First-principles data

With PBEsol, we obtain for ordered Sc0.5In0.5N [P4/mmm, #123] an elastic constant C33 of 311.0 GPa, an elastic constant C44 of 129.2 GPa, a Poisson's ratio (Hill average) of 0.242, a longitudinal speed of sound in a polycrystal of 7.379 km/s, a transverse speed of sound in a polycrystal of 4.302 km/s and an elastic Debye temperature of 621.6 K.